Cd4SO3 (P-43m) by PBEsol => formation enthalpy -0.87 eV/atom
β-TaNO (P21/c) by PBEsol (remark: doubtful: two programs disagree under PBEsol) => formation enthalpy -2.04 eV/atom
monoclinic Cu2AgAu intermetallic (P2/m, monoclinic) by MS-PBEl => formation enthalpy 0.04 eV/atom
L21 TiCu2Al by HSE06 => formation enthalpy -0.30 eV/atom
orthorhombic HfTaNi4Si4 (hafnium tantalum nickel silicide) (Cmmm, orthorhombic) by WC => formation enthalpy -0.68 eV/atom
BaSrBiSbO6 (Cm) by SevenNet-0 (machine-learned potential) => formation enthalpy -2.08 eV/atom
rhombohedral Li2TiI6 (lithium titanium iodide) (R-3, rhombohedral) by rVV10 => formation enthalpy -1.29 eV/atom
KLiZrF6 (P312) by r²SCAN+D3(BJ)-ATM => formation enthalpy -3.67 eV/atom
orthorhombic BeZn2Se3 (beryllium zinc selenide) (Imm2, orthorhombic) by r2SCAN => formation enthalpy -0.86 eV/atom
RhCd2 (P4/mmm) by HSE06 => formation enthalpy -0.25 eV/atom
hexagonal ZrVAs2 (zirconium vanadium arsenide) (P63mc, hexagonal) by SevenNet-l3i5 (machine-learned potential) (remark: not the ground state) => formation enthalpy -0.72 eV/atom
rhombohedral CaZnSe2 (calcium zinc selenide) (R-3m, rhombohedral) by LDA => formation enthalpy -1.19 eV/atom
orthorhombic InZrF5 (indium zirconium fluoride) (Imm2, orthorhombic) by vdW-DF => formation enthalpy -3.38 eV/atom
monoclinic MgTeSe4 (P2/c, monoclinic) by PET-OMat-S (machine-learned potential) => formation enthalpy -0.26 eV/atom
HfNbTi2N4 (I4/mmm) by LDA (remark: doubtful: it includes the strain energy of another functional's geometry) => formation enthalpy -1.95 eV/atom
Ta2Mo2S7Se (P3m1) by r2SCAN (remark: doubtful: it includes the strain energy of another functional's geometry) => formation enthalpy -1.06 eV/atom
triclinic Rb2ScInI2Br4 (P-1, triclinic) by PET-OMAD-S (machine-learned potential) => formation enthalpy -1.54 eV/atom
monoclinic Ag2AlInO4 (silver aluminum indium oxide) (C2/m, monoclinic) by LDA => formation enthalpy -1.71 eV/atom
monoclinic TaW2S4 (tantalum tungsten sulfide) (C2/m, monoclinic) by optB88-vdW (remark: doubtful: it includes the strain energy of another functional's geometry) => formation enthalpy -0.72 eV/atom
hexagonal PtCu5 intermetallic (P-62m, hexagonal) by PBEsol => formation enthalpy -0.07 eV/atom
TiZrGe (Ima2) by optB86b-vdW => formation enthalpy -0.63 eV/atom
Sc4B2SbTe (P-6m2) by LDA (remark: doubtful: it includes the strain energy of another functional's geometry) => formation enthalpy -0.55 eV/atom
Ni2GeO6 (C2/m) by mBEEF (remark: doubtful: it includes the strain energy of another functional's geometry) => formation enthalpy -1.19 eV/atom
orthorhombic Hf3ZrC2N2 (Cmmm, orthorhombic) by LDA => formation enthalpy -1.67 eV/atom